Simulation summary

| compound | system | functional | d_min(Mn–O_carboxyl) [Å] | maximum Mn–O(carboxyl) bond distance [Å] | Mn–O distance to the aqua ligand [Å] |
|---|---|---|---|---|---|
| aqueous [Mn(C2O4)2(H2O)2]²⁻ | distorted octahedral, sextet, ligand bound by 4 carboxyl O; ligand, in any protonation state: oxalate | B3LYP-D4/C-PCM with no outer waters | 2.164 | 2.172 | 2.278 |